Calculated properties

Task: estimate the DFT-HSE06 result for a Fe_Ga-Li_Ga pair in β-gallia (C2/m, No. 12) (charge +1, spin 3, on the Ga site with 4 O at a mean 1.84 Å and the Ga site with 6 O at a mean 2.00 Å, about C1 symmetry, nucleus: O with 1 Fe at 1.71 Å, 1 Li at 1.96 Å and 1 Ga at 2.04 Å, 1.71 Å from the atom with the most spin).
Answer: ¹⁷O principal hyperfine coupling constant (smallest in magnitude) -9.61 MHz, ¹⁷O HFC principal value A_ii (second largest in magnitude) 9.74 MHz, ¹⁷O HFC principal value A_ii (greatest in magnitude) -15.9 MHz and core correction A_1c to the ¹⁷O Fermi-contact hyperfine coupling 2.44 MHz